DFT results

We ran harmonic transition-state theory on RPBE//rev-vdW-DF2 on cleavage of fluorine from surface-bound SiF2, with SiF and F both staying adsorbed, on TaSi2(10-12) terminated by silicon (remark: the surface itself rearranges) and found that its log₁₀ of the forward rate constant kf (s⁻¹) at 200 °C is 5.5, its log₁₀ of the forward rate constant kf (s⁻¹) at 300 °C is 6.6, its log₁₀ of the forward rate constant kf (s⁻¹) at 400 °C is 7.4, its log10 of the site-normalized backward rate constant in s⁻¹ at unit coverages, 300 °C is 5.9 and its log10 γ at 300 °C, γ = reaction probability per gas-surface collision is 0.0.
We ran harmonic transition-state theory on optB88-vdW//rev-vdW-DF2 on the reaction Ir(CH3C(O)CHC(CH2)O)(CO)2* → Ir(CO)2* + CH3C(O)CHC(CH2)O* on Si-terminated IrSi(011) (axes b < a < c) (remark: the same calculation in rev-vdW-DF2 missed its lab check on barriers; a bond is so stretched that an adsorbate may be little more than its pieces) and found that its log₁₀ of the forward rate constant kf (s⁻¹) at 200 °C is 8.0, its log₁₀ of the forward rate constant kf (s⁻¹) at 300 °C is 8.8 and its log₁₀ of the forward rate constant kf (s⁻¹) at 400 °C is 9.3.
When the elementary step CH3I* + * → CH3* + I* on θ-CuAl2(001) with Al termination is calculated with harmonic transition-state theory on r2SCAN+rVV10//rev-vdW-DF2 (remark: the same calculation in rev-vdW-DF2 missed its lab check on barriers), the log₁₀ of the forward rate constant kf (s⁻¹) at 200 °C is 5.4, the log₁₀ of the forward rate constant kf (s⁻¹) at 300 °C is 6.6, the log₁₀ of the forward rate constant kf (s⁻¹) at 400 °C is 7.4, the log10 of the site-normalized backward rate constant in s⁻¹ at unit coverages, 300 °C is -9.6 and the log10 γ at 300 °C, γ = reaction probability per gas-surface collision is -3.8.
When the reaction AlH(CH3)2* + RhCl(CO)2* → AlH(CH3)2Cl* + Rh(CO)2* on the Al/Rh-terminated RhAl(110) surface is calculated with harmonic transition-state theory on r2SCAN+rVV10//rev-vdW-DF2 (remark: the same calculation in rev-vdW-DF2 missed its lab check on barriers; a bond is so stretched that an adsorbate may be little more than its pieces; the barrier may be far too high, as the path may not begin at the reactant's lowest pose), the base-10 logarithm of the per-site forward rate constant in s⁻¹ at 200 °C and unit coverages is 8.5, the base-10 logarithm of the per-site forward rate constant in s⁻¹ at 300 °C and unit coverages is 9.3, the base-10 logarithm of the per-site forward rate constant in s⁻¹ at 400 °C and unit coverages is 9.9 and the log10 of the site-normalized backward rate constant in s⁻¹ at unit coverages, 300 °C is 2.6.
When the reaction MoNBr3* → MoNBr2* + Br* on Mo/N-terminated β-Mo2N(001) is calculated with harmonic transition-state theory on r2SCAN+rVV10//rev-vdW-DF2 (remark: the same calculation in rev-vdW-DF2 missed its lab check on barriers; the barrier may be far too high, as the path may not begin at the reactant's lowest pose), the log₁₀ of the forward rate constant kf (s⁻¹) at 200 °C is 8.6, the log₁₀ of the forward rate constant kf (s⁻¹) at 300 °C is 9.3, the log₁₀ of the forward rate constant kf (s⁻¹) at 400 °C is 9.8 and the log10 of the site-normalized backward rate constant in s⁻¹ at unit coverages, 300 °C is 8.6.
We ran harmonic transition-state theory on RPBE//rev-vdW-DF2 on the reaction MoO2Br2* + Al* → MoO2Br* + AlBr* on the Mo(111) surface and found that its base-10 logarithm of the per-site forward rate constant in s⁻¹ at 200 °C and unit coverages is 5.0, its base-10 logarithm of the per-site forward rate constant in s⁻¹ at 300 °C and unit coverages is 6.3, its base-10 logarithm of the per-site forward rate constant in s⁻¹ at 400 °C and unit coverages is 7.3 and its log10 of the site-normalized backward rate constant in s⁻¹ at unit coverages, 300 °C is 3.4.
We ran harmonic transition-state theory on rev-vdW-DF2 on the reaction EtCpH* → (EtCp)* + H* on Ni/Si-terminated NiSi(111) (EtCpH: 1-ethylcyclopentadiene) (remark: this method missed its lab check on barriers) and found that its log₁₀ of the forward rate constant kf (s⁻¹) at 200 °C is 7.8, its log₁₀ of the forward rate constant kf (s⁻¹) at 300 °C is 8.7, its log₁₀ of the forward rate constant kf (s⁻¹) at 400 °C is 9.4, its log10 of the site-normalized backward rate constant in s⁻¹ at unit coverages, 300 °C is 3.4 and its log10 γ at 300 °C, γ = reaction probability per gas-surface collision is 0.0.
We ran harmonic transition-state theory on RPBE//rev-vdW-DF2 on the reaction Ru(dmpd)* → Ru* + dmpd* on Ru(10-15) (dmpd: 2,4-dimethylpentadienyl) (remark: an earlier saddle may be higher) and found that its log₁₀ of the forward rate constant kf (s⁻¹) at 200 °C is 8.5, its log₁₀ of the forward rate constant kf (s⁻¹) at 300 °C is 9.2, its log₁₀ of the forward rate constant kf (s⁻¹) at 400 °C is 9.7 and its log10 of the site-normalized backward rate constant in s⁻¹ at unit coverages, 300 °C is 7.1.
When the cleavage of adsorbed SiF3I into adsorbed SiF2I and one F adatom on the Si-terminated (021) face of TiSi2 in the C49 structure (lattice constants ordered a < c < b) is calculated with harmonic transition-state theory on optB88-vdW//rev-vdW-DF2 (remark: the same calculation in rev-vdW-DF2 missed its lab check on barriers; the path may rise further; only an estimate, as no saddle converged), the log₁₀ of the forward rate constant kf (s⁻¹) at 200 °C is 8.9, the log₁₀ of the forward rate constant kf (s⁻¹) at 300 °C is 9.5, the log₁₀ of the forward rate constant kf (s⁻¹) at 400 °C is 9.8 and the log10 γ at 300 °C, γ = reaction probability per gas-surface collision is -3.6.
When Ir(CH3C(O)CC(CH3)O)(C2H4)2* → Ir(C2H4)2* + CH3C(O)CC(CH3)O* on Ir(211) is calculated with harmonic transition-state theory on r2SCAN+rVV10//rev-vdW-DF2 (remark: the same calculation in rev-vdW-DF2 missed its lab check on barriers), the log₁₀ of the forward rate constant kf (s⁻¹) at 200 °C is 10.5, the log₁₀ of the forward rate constant kf (s⁻¹) at 300 °C is 11.0, the log₁₀ of the forward rate constant kf (s⁻¹) at 400 °C is 11.4 and the log10 of the site-normalized backward rate constant in s⁻¹ at unit coverages, 300 °C is 1.5.
We ran harmonic transition-state theory on rev-vdW-DF2 on the reaction CHNH2* → CHNH* + H* on N/Ti-terminated TiN(100) (remark: this method missed its lab check on barriers; the barrier may be too low, as DFT didn't follow the whole path) and found that its log₁₀ of the forward rate constant kf (s⁻¹) at 200 °C is 4.8, its log₁₀ of the forward rate constant kf (s⁻¹) at 300 °C is 6.5, its log₁₀ of the forward rate constant kf (s⁻¹) at 400 °C is 7.7 and its log10 of the site-normalized backward rate constant in s⁻¹ at unit coverages, 300 °C is 6.5.
When the reaction Si(CH3)2(N(C(CH3)(NCH3))(CH3))* → Si(CH3)(N(C(CH3)(NCH3))(CH3))* + CH3* on Ni(111) is calculated with harmonic transition-state theory on rev-vdW-DF2 (remark: this method missed its lab check on barriers), the log₁₀ of the forward rate constant kf (s⁻¹) at 200 °C is 5.2, the log₁₀ of the forward rate constant kf (s⁻¹) at 300 °C is 6.5, the log₁₀ of the forward rate constant kf (s⁻¹) at 400 °C is 7.4 and the log10 of the site-normalized backward rate constant in s⁻¹ at unit coverages, 300 °C is 5.7.